DFT results

1. CdSnO2 [Pm]: DFT-PBE mean distance d_avg of the 4 nearest atoms from the Cd site 2.319 Å